Simulation summary

[r2SCAN] Li2Ti2NiPdGa2 [P-4m2, no. 115]: basal-plane hole effective mass = 1.2 mₑ, c-axis hole effective mass = 1.6 mₑ
[r²SCAN+rVV10] CsLaIn2Br6 [R3, no. 146]: basal-plane hole effective mass = 2.2 mₑ, c-axis hole effective mass = 8.5 mₑ
[r²SCAN+rVV10] HfTiS4 [C2/m, no. 12]: hole effective mass along a* = 0.29 mₑ, c-axis hole effective mass = 1.7 mₑ, hole effective mass along b = 1.8 mₑ
[r2SCAN] Ca3Ga3N5 [P-1]: m_h* at 21° from [111] = 0.72 mₑ, m_h* at 15° from [10−1] = 1.7 mₑ, m_h* at 8° from [1−11] = 4.2 mₑ
[r²SCAN+rVV10] K6ZnS4 [P63mc]: basal-plane hole effective mass = 13 mₑ, c-axis hole effective mass = 1.4 mₑ
[r2SCAN] KVO3 [P21/m]: hole effective mass along b = 1.2 mₑ, effective hole mass along a direction 3° from the a axis = 12 mₑ
[r2SCAN] rubidium strontium phosphate [Pnma, no. 62]: hole effective mass along b = 3.1 mₑ, hole eff. mass (a direction) = 4.9 mₑ, c-axis hole effective mass = 5.5 mₑ
[r2SCAN] NdClF2 [Cmcm]: c-axis hole effective mass = 0.95 mₑ, hole effective mass along b = 14 mₑ, hole eff. mass (a direction) = 47 mₑ
[r²SCAN+rVV10] CsTlZnCl4 [P21/m]: effective hole mass along a direction 5° from the a axis = 0.64 mₑ, hole effective mass at 5° from the normal to the ab plane = 2.9 mₑ, hole effective mass along b = 6.9 mₑ
[r²SCAN+rVV10] RbTlPbBr6 [P312, no. 149]: basal-plane hole effective mass = 7.3 mₑ, c-axis hole effective mass = 4.5 mₑ
[r²SCAN+U] CaNiCrO(PO4)2 [Pnma, no. 62]: hole effective mass along b = 2.1 mₑ, c-axis hole effective mass = 6.7 mₑ, hole eff. mass (a direction) = 15 mₑ
[r2SCAN] YAgS2 [Imma, no. 74]: hole effective mass along b = 0.34 mₑ, hole eff. mass (a direction) = 0.49 mₑ, c-axis hole effective mass = 4.3 mₑ
[r²SCAN+U] SrCr2(SeO3)4 [P2/m, no. 10]: hole effective mass along b = 6.1 mₑ, m_h* at 7° from [101] = 25 mₑ, m_h* at 7° from [10−1] = 48 mₑ
[r2SCAN] ZrH2Po [R3m, no. 160]: basal-plane hole effective mass = 0.20 mₑ, c-axis hole effective mass = 0.82 mₑ
[r2SCAN] CaGdAgS3 [C2/m, no. 12]: hole effective mass along b = 0.30 mₑ, c-axis hole effective mass = 0.67 mₑ
[r2SCAN] AgAlSi3O8 [P-1]: effective hole mass along a direction 8° from the a axis = 8.8 mₑ, m_h* at 18° from [011] = 41 mₑ
[r²SCAN+rVV10] KBiTe2 [R-3m]: basal-plane hole effective mass = 0.92 mₑ, c-axis hole effective mass = 15 mₑ
[r2SCAN] Li3Pm2YS6 [C2/m, no. 12]: out-of-plane hole effective mass (⊥ ab) = 0.45 mₑ, hole effective mass along b = 2.3 mₑ, hole eff. mass (a direction) = 2.4 mₑ
[r²SCAN+rVV10] Na4BaP2 [R-3m, no. 166]: basal-plane hole effective mass = 1.8 mₑ, c-axis hole effective mass = 0.59 mₑ
[r2SCAN] Sr2LaBiO6 [R-3]: basal-plane hole effective mass = 3.0 mₑ, c-axis hole effective mass = 3.8 mₑ
[r²SCAN+rVV10] CmAt3 [R-3, no. 148]: basal-plane hole effective mass = 2.0 mₑ, c-axis hole effective mass = 0.50 mₑ
[r²SCAN+rVV10] Rb2BeBr4 [P21/m, no. 11]: hole effective mass along b = 0.49 mₑ
[r²SCAN+U] Ni2FeAsO6 [R3, no. 146]: basal-plane hole effective mass = 4.9 mₑ, c-axis hole effective mass = 34 mₑ
[r²SCAN+rVV10] Tl3Mg2Br7 [Cmmm, no. 65]: hole eff. mass (a direction) = 1.1 mₑ, hole effective mass along b = 1.3 mₑ, c-axis hole effective mass = 49 mₑ